{"compound": "amorphous In-Ga oxide (In:Ga = 2:1)", "system": "In atom (neighbours O at 2.06, 2.10, 2.13, 2.19 and 2.33 Å; nearest metal Ga at 3.03 Å; 4.63 Å from the defect) at an O vacancy (charge +1; the missing O was bonded to 1 In and 2 Ga; nearest metals Ga at 2.0 Å, In at 2.1 Å, Ga at 2.6 Å, Ga at 2.9 Å and In at 3.6 Å)", "method": "LAK on r2SCAN geometries", "remark": "a learned potential made the glass; the structure isn't a minimum in HSE06; it may ionize in a larger cell; this form is never the stable one in HSE06", "s-orbital spin population in the atom's PAW sphere [electrons]": 0.006, "atomic p spin population (PAW sphere) [electrons]": 0.001, "spin-up minus spin-down d occupation in the atom's PAW sphere [electrons]": 0.000}
{"compound": "Al(CH3CH(CH2)CH3)3 adsorbed on Al/Rh-terminated RhAl(110)", "method": "detailed balance with unit sticking on r2SCAN+rVV10//rev-vdW-DF2", "remark": "the same calculation in rev-vdW-DF2 missed its lab check on binding energies; some starts fell apart, so it may be short-lived", "log10 k_des(200 °C) in s⁻¹": -3.0, "log10 k_des(300 °C) in s⁻¹": 0.9, "log10 k_des(400 °C) in s⁻¹": 3.5}